First-principles data

| compound | space group | functional | calculated band gap Eg [eV] |
|---|---|---|---|
| CsAgH₂I₄ | I422, tetragonal | TPSSh | 1.8 |
| B₆N₅P | Pmm2, orthorhombic | SCAN | 0.7 |
| Ti₂NbAl₃ | P-3m1, trigonal | HSE06 | 0.0 |
| AlIn₃S₈ | Cm, monoclinic | DD-PBE0+SOC | 1.9 |